trigonal Pt3SSe5 (P3m1) was studied in PBE+D3(BJ), where its lattice constant a equals 3.741 Å and its lattice constant c equals 14.31 Å.

Within PBE, orthorhombic In4AgNi6Pd (Pmm2) is found to have a lattice constant a of 4.432 Å, a lattice constant b of 5.185 Å, a lattice constant c of 8.868 Å, a density of 8.357 g/cm³, a mean distance to the nearest neighbour of 2.569 Å and a mean distance from Ni to its 10 nearest neighbours of 2.614 Å.

Within PBEsol, tetragonal TaK3O8 (I-42m) is found to have a lattice constant a of 6.796 Å, a lattice constant c of 7.787 Å, a density of 3.936 g/cm³, a mean distance to the nearest neighbour of 1.840 Å and a mean distance from K to its 4 nearest neighbours of 2.695 Å. Experimentally, it has a = 6.79, c = 7.9 Å (K3CrO8 type).

A substitutional Zn impurity at the Sn site (12-fold site) in Remeika phase Sn13Co4La3 (site fraction 1/26) was studied in PBEsol, where its lattice constant a equals 9.526 Å, its mean distance from the doped site to its 12 nearest neighbours equals 3.217 Å and its change in volume per atom equals -0.701 %.

Within PBE+D3(BJ), rhombohedral In2SeS (R3m) is found to have a lattice constant a of 3.946 Å, a lattice constant c of 24.41 Å, a density of 5.155 g/cm³, a mean distance to the nearest neighbour of 2.592 Å and a mean spacing of the layers of 8.137 Å.

Within PBE, InGa2AlO6 (R3) is found to have a lattice constant a of 5.134 Å and a lattice constant c of 13.62 Å.

A substitutional Na impurity at the Ba site in tetragonal ZrHfBa2O6 (P4/mmm) (site fraction 1/6) was studied in r2SCAN, where its lattice constant a equals 4.174 Å, its lattice constant c equals 8.362 Å, its mean distance from the doped site to its 12 nearest neighbours equals 2.996 Å and its change in volume per atom equals -0.627 %.

A substitutional Zr impurity at the Sc site in trigonal GaSc2N3 (P-3m1) (site fraction 1/8) was studied in PBE, where its lattice constant a equals 3.161 Å, its lattice constant c equals 7.628 Å, its mean distance from the doped site to its 6 nearest neighbours equals 2.235 Å and its change in volume per atom equals 0.541 %.

Within PBEsol, a substitutional Si impurity at the As site (site 2 of 2) in monoclinic VLi7As4 (C2/c) (site fraction 1/8) is found to have a lattice constant a of 13.30 Å, a lattice constant b of 6.010 Å, a lattice constant c of 11.97 Å, a mean distance from the doped site to its 8 nearest neighbours of 2.631 Å and a change in volume per atom of 0.580 %.

K2NiF4-type MnSr2O4 was studied in PBEsol, where its lattice constant a equals 3.752 Å and its lattice constant c equals 12.43 Å. When it is measured, a = 3.79, c = 12.43 Å (K2MgF4 type).

orthorhombic Ga4PAs3 (Amm2) was studied in PBE, where its lattice constant a equals 4.023 Å, its lattice constant b equals 8.040 Å and its lattice constant c equals 11.36 Å.

A substitutional P impurity at the Ge site (site 7 of 11) in triclinic Ge11Si (P1) (site fraction 1/22) was studied in PBE, where its lattice constant a equals 4.080 Å, its lattice constant b equals 7.032 Å, its lattice constant c equals 10.68 Å, its mean distance from the doped site to its 4 nearest neighbours equals 2.464 Å and its change in volume per atom equals 0.203 %.